First-principles data

At the LDA level, CdGa$_{4}$Bi$_{4}$Te in R3m (remark: doubtful: it includes the strain energy of another functional's geometry) shows a formation energy from the elements of 0.0 eV/atom.